BEEF-vdW on rescaled rev-vdW-DF2 geometries predicts that the Rh_Al defect 2.2 Å beneath the Al/Ir-terminated (110) surface of IrAl (remark: the same calculation in rev-vdW-DF2 missed its lab check on pure metals) has a substitution energy (Rh taken from solid Rh, Al returned to solid Al) of 2.98 eV and a segregation energy (from the like site 4.4 Å deep, negative if this site is favored) of -0.33 eV.

rev-vdW-DF2 gives Ag in place of one Co atom 4.0 Å below the ferromagnetic Co(0001) surface (remark: this method missed its lab check on pure metals) a substitution energy (Ag taken from solid Ag, Co returned to ferromagnetic solid Co) of 1.58 eV.

BEEF-vdW on rescaled rev-vdW-DF2 geometries predicts that Hf substituting for one Si atom in the top layer of the Ni/Si-terminated NiSi(111) surface (axes b < a < c) (remark: the same calculation in rev-vdW-DF2 missed its lab check on pure metals) has a substitution energy (Hf taken from solid Hf, Si returned to solid Si) of 0.06 eV and a segregation energy (from the like site 4.9 Å deep, negative if this site is favored) of -0.37 eV.

RPBE on rescaled rev-vdW-DF2 geometries predicts that substitutional Cu at a site 2.3 Å below the Pd(111) surface (remark: the same calculation in rev-vdW-DF2 missed its lab check on pure metals) has a substitution energy (Cu taken from solid Cu, Pd returned to solid Pd) of -0.32 eV and a segregation energy (from the like site 4.5 Å deep, negative if this site is favored) of -0.04 eV.

r2SCAN+rVV10 on rescaled rev-vdW-DF2 geometries predicts that substitutional Hf at the Mo site 1.7 Å below the Si-terminated (101̄1) surface of hexagonal MoSi₂ (remark: the same calculation in rev-vdW-DF2 missed its lab check on pure metals) has a substitution energy (Hf taken from solid Hf, Mo returned to solid Mo) of -0.36 eV and a segregation energy (from the like site 4.6 Å deep, negative if this site is favored) of -0.64 eV.

RPBE on rescaled rev-vdW-DF2 geometries predicts that silver incorporated substitutionally at one site in the highest atomic plane of the stepped rhodium (211) surface (remark: the same calculation in rev-vdW-DF2 missed its lab check on pure metals) has a substitution energy (Ag taken from solid Ag, Rh returned to solid Rh) of -0.38 eV and a segregation energy (from the like site 4.5 Å deep, negative if this site is favored) of -1.55 eV.

RPBE on rescaled rev-vdW-DF2 geometries predicts that a single Br_Al defect 5.8 Å beneath the Al-terminated RuAl(100) surface (remark: the same calculation in rev-vdW-DF2 missed its lab check on pure metals) has a substitution energy (Br taken from gaseous HBr minus ½ H2, Al returned to solid Al) of 5.06 eV.

RPBE on rescaled rev-vdW-DF2 geometries predicts that F in place of one N atom 4.8 Å below the N-terminated ε-TaN(10-11) surface (remark: the same calculation in rev-vdW-DF2 missed its lab check on pure metals) has a substitution energy (F taken from gaseous HF minus ½ H2, N returned to gaseous NH3 minus 3/2 H2) of 3.55 eV.

BEEF-vdW on rescaled rev-vdW-DF2 geometries gives the Al-terminated (001) surface of θ-CuAl₂ with one first-layer Al atom replaced by Pt (Pt relaxes off the site) (remark: the same calculation in rev-vdW-DF2 missed its lab check on pure metals) a substitution energy (Pt taken from solid Pt, Al returned to solid Al) of -1.16 eV and a segregation energy (from the like site 4.7 Å deep, negative if this site is favored) of -0.15 eV.

RPBE on rescaled rev-vdW-DF2 geometries gives W_Si in TiSi₂(111) (C54 phase, Si termination, depth 4.4 Å) (axes a < b < c) (remark: the same calculation in rev-vdW-DF2 missed its lab check on pure metals; the clean surface is partly reconstructed) a substitution energy (W taken from solid W, Si returned to solid Si) of 1.89 eV.

RPBE on rescaled rev-vdW-DF2 geometries predicts that I in place of one Al atom 4.2 Å below the Al/Ni-terminated NiAl(110) surface (remark: the same calculation in rev-vdW-DF2 missed its lab check on pure metals) has a substitution energy (I taken from gaseous HI minus ½ H2, Al returned to solid Al) of 4.98 eV.

PBEsol on r2SCAN geometries gives substitutional antimony on an tantalum site in a-Ta₃₆Si₁₄N₅₀ (mean over sites) (remark: not checked against measurements; a learned potential made the glass; the glass settled further at some sites; only 1 site gave a value) a substitution energy (against bulk Sb and bulk Ta) of 3.57 eV.

rev-vdW-DF2 gives a single O_Sc defect 4.8 Å beneath the Sc-terminated ScSi(010) surface (axes c < a < b, O relaxes off the site) (remark: this method missed its lab check on pure metals) a substitution energy (O taken from gaseous H2O minus H2, Sc returned to solid Sc) of 2.20 eV.

r2SCAN+rVV10 on rescaled rev-vdW-DF2 geometries predicts that substitutional Ga at a site 2.1 Å below the Mo(110) surface (remark: the same calculation in rev-vdW-DF2 missed its lab check on pure metals) has a substitution energy (Ga taken from gaseous GaH3 minus 3/2 H2, Mo returned to solid Mo) of -1.56 eV and a segregation energy (from the like site 4.4 Å deep, negative if this site is favored) of 0.16 eV.

rev-vdW-DF2 predicts that substitutional Sn at a site 4.6 Å below the Ru(101̄0) surface (remark: this method missed its lab check on pure metals) has a substitution energy (Sn taken from solid α-Sn, Ru returned to solid Ru) of 0.84 eV.

RPBE on rescaled rev-vdW-DF2 geometries gives Ti in place of one Co atom 0.1 Å below the Co/Si-terminated CoSi(100) surface (remark: the same calculation in rev-vdW-DF2 missed its lab check on pure metals; the clean slab may be magnetic) a substitution energy (Ti taken from solid Ti, Co returned to ferromagnetic solid Co) of 0.38 eV.